Computed values

1. monoclinic ZrO2 (P21/c), Va_Zr–Nb_Zr, defect charge of -3: r²SCAN Bader atomic charge at a single O site (distance to defect centre: 3.2 Å) -1.30 e, Bader atomic charge at a single O site (distance to defect centre: 3.3 Å) -1.36 e, Bader atomic charge at a single Zr site (distance to defect centre: 3.3 Å) 2.64 e, net Bader charge of one oxygen atom located 3.5 Å from the center of the defect, for the lower-valued of 2 kinds of site there -1.35 e, q_Bader(O) for one atom 3.5 Å from the defect center (higher of 2 distinct values at this distance) -1.27 e, Bader atomic charge at a single Zr site (distance to defect centre: 3.6 Å) 2.60 e